Compound; Symmetry; Theory; Atomic volume [Å3/atom]
TiMoN; I41md; r²SCAN+D3(BJ); 11.8